Calculations on WTaMg2O6 in R3 with r2SCAN+U yield a shear modulus G of 88.4 GPa, a Young's modulus of 229 GPa, a negative ratio of transverse to axial strain of 0.29, a D_calc of 7.60 g/cm³, a K of 185 GPa and a universal anisotropy index A^U of 0.42.